Simulation summary

r2SCAN meta-GGA predicts that GaMoO4F [P4/nmm] has a magnitude of CQ(Mo) of 4.29 MHz, a Mo NQR frequency ν_NQR (highest line) of 1.29 MHz, an electric field gradient (EFG) Vzz at oxygen nuclei of 5.70 ×10²¹ V/m², a ηQ(O) of 0.26, a magnitude of CQ(O) of 3.53 MHz and an O NQR frequency ν_NQR (highest line) of 1.04 MHz.
r2SCAN meta-GGA predicts that Nb6InSb [Pm-3] has an unscreened plasma frequency of 3.36 eV, an rms Fermi velocity ⟨v_F²⟩^(1/2) of 2.54 ×10⁵ m/s, a resistivity–mean free path product (ρλ) of 12.6 ×10⁻¹⁶ Ω m² and a current spin polarization of -3 %.
r2SCAN meta-GGA predicts that Ti4Nb3Mo4 [C2/m] has an average Bader volume of Ti of 11.6 Å³, an average Bader volume of Nb of 17.3 Å³ and an average Bader volume of Mo of 20.9 Å³.
r2SCAN+rVV10 predicts that PbCd2Br6 [C2/m] has a conduction-band mass along the layers of 0.50 m_e, a me* (DOS) of 0.55 m_e, a conduction band effective density of states Nc at 300 K of 1e+19 per cm³, an energy separation between the two lowest conduction bands of 0.55 eV, a hole effective mass mh* of 1.5 m_e and an effective mass of holes within the layers of 1.8 m_e.
r2SCAN+U shifted to the HSE06 gap predicts that NASICON-type MnTi4(PO4)6 has a refractive index n (λ → ∞) of 1.82, a high-frequency dielectric constant of 3.33, an index of refraction at 589 nm of 1.87, a birefringence in the long-wavelength limit of 0.005, a birefringence at 589 nm of 0.008 and a V-number of 23.
r2SCAN meta-GGA predicts that BaSn3Ge [Cm] has an electric field gradient (EFG) Vzz at barium nuclei of -2.88 ×10²¹ V/m², a ηQ(Ba) of 0.40, a magnitude of CQ(Ba) of 16.4 MHz, a Ba NQR frequency ν_NQR (highest line) of 8.44 MHz, an electric field gradient (EFG) Vzz at germanium nuclei of -4.89 ×10²¹ V/m² and a ηQ(Ge) of 0.98.
r2SCAN meta-GGA predicts that SrCo2Ga2 [I4/mmm] has a lightness (L*) of 77, an a* of -1, a CIELAB b* of 2 and a colour coordinate C* (CIELAB) of 2.
r2SCAN meta-GGA predicts that Mg4Ni5Sb4 [R3m] has an average Bader volume of Mg of 5.8 Å³, an average Bader volume of Ni of 17.1 Å³ and an average Bader volume of Sb of 28.3 Å³.
r2SCAN+rVV10 gives C6H14S2Te [P-1] an electric field gradient (EFG) Vzz at tellurium nuclei of -108 ×10²¹ V/m² and a ηQ(Te) of 0.27.
r2SCAN+rVV10 predicts that Fr5CuBi2 [R-3m] has a Cu–Bi nearest-neighbor distance of 2.56 Å, a Fr–Cu nearest-neighbor distance of 3.89 Å, a Fr–Bi nearest-neighbor distance of 3.93 Å and a distance between nearest francium atoms of 4.10 Å.
HSE06 hybrid DFT predicts that La2Ti3O9 [I23] has a calculated Eg (direct) of 3.46 eV and a calculated band-gap energy (incl. SOC) of 3.44 eV.
r2SCAN meta-GGA gives Cu3Mg3(AsO4)4 [P2_1/c] an effective hole mass parallel to b of 2.4 m_e.
r2SCAN meta-GGA predicts that La3Mg7Rh4 [C2/m] has a Mg–Rh nearest-neighbor distance of 2.67 Å and a La–Rh nearest-neighbor distance of 2.90 Å.
r2SCAN meta-GGA gives Na2MgHfSe4 [P2/m] a Hf–Se nearest-neighbor distance of 2.67 Å, a Mg–Se nearest-neighbor distance of 2.73 Å and a Na–Se nearest-neighbor distance of 2.93 Å.
r2SCAN meta-GGA gives Sr2Zn3In [Fmmm] an absorptive part of the interband relative permittivity at 0.5 eV of 75, an absorptive part of the interband relative permittivity at 0.75 eV of 32, an absorptive part of the interband relative permittivity at 1 eV of 27, an absorptive part of the interband relative permittivity at 1.25 eV of 25, an absorptive part of the interband relative permittivity at 1.5 eV of 19 and an absorptive part of the interband relative permittivity at 2 eV of 5.6.
r2SCAN meta-GGA gives Mg8AuZn2 [Immm] a mean atomic volume of 20 Å³ per atom.
r2SCAN meta-GGA predicts that KCdZnF6 [P312] has a Cd 4d partial density of states at the Fermi level per eV per Cd atom of 0.26, a Zn 3d partial density of states at the Fermi level per eV per Zn atom of 1.31 and a F 2p partial density of states at the Fermi level per eV per F atom of 0.72.
r2SCAN+rVV10 predicts that Li2HgBr4 [I-4] has a calculated VBM–CBM gap of 2.8 eV.
HSE06 hybrid DFT predicts that bunsenite (nickel oxide) has a highest Ni on-site moment magnitude within atom-centered spheres of 1.68 μB. Experiment gives NiO (Fm-3m) an ordered moment of 2 μB (rock salt, for Ni).
r2SCAN meta-GGA predicts that YPd5Sn [P4/mmm] has a wavelength at the reflectance minimum of 420 nm and a reflectivity at the dip wavelength of 46 %.
r2SCAN meta-GGA predicts that BaPtCm2O5 [P4/mbm] has a Cm-site μ_spin magnitude (incl. SO coupling) of 6.13 μB.
r2SCAN + SOC gives V2Pd6Zn [Fmmm] a magnetocrystalline anisotropy coefficient of 0.095 MJ/m³ and an anisotropy energy E_ani of 0.039 meV per magnetic atom.
r2SCAN meta-GGA predicts that SrPtP2 [Cmcm] has an unscreened Drude ħω_p of 2.24 eV, a minimum Drude plasma frequency over polarization directions of 1.75 eV, a lowest plasmon excitation energy of 15.62 eV, a total solar absorptance of an opaque surface of 63 %, a visible light transmittance of a 10 nm film of 38 % and a width of the photon-energy range with hyperbolic dispersion of 0.10 eV.
r2SCAN+rVV10 predicts that K3TlTh2S6 [C2/m] has an average Bader volume of K of 21.7 Å³, an average Bader volume of Tl of 30.8 Å³, an average Bader volume of Th of 21.5 Å³ and an average Bader volume of S of 34.4 Å³.